At the r²SCAN level, Cd6ZnTe7 (space group R3m, #160) shows a formation energy from the elements of -0.55 eV/atom.

According to OFR2, InGa2 (space group I4/mmm, #139) has a formation energy from the elements of 0.10 eV/atom.